monoclinic CoThH₄ (No. 11), spin-paired calculation by r2SCAN meta-GGA => atomic volume 9 Å³/atom
orthorhombic RuNa₂ONBr₅ (No. 31), spin-paired calculation by r2SCAN+rVV10 => atomic volume 26 Å³/atom
orthorhombic BiAuRb₂ (No. 63) by r2SCAN+rVV10 => atomic volume 38 Å³/atom
rhombohedral Pt₂TlS₃ (No. 166) by r2SCAN+rVV10 => atomic volume 22 Å³/atom
monoclinic CaNbO₄H (No. 8) by r2SCAN meta-GGA => atomic volume 13 Å³/atom
KTlCl2 (Fm-3m) by r2SCAN meta-GGA => atomic volume 28 Å³/atom
tetragonal NiTa₂H₂ (No. 108) by r2SCAN meta-GGA => atomic volume 10 Å³/atom
orthorhombic Li₃B₂H (No. 63) by DFT (PBE) => atomic volume 10 Å³/atom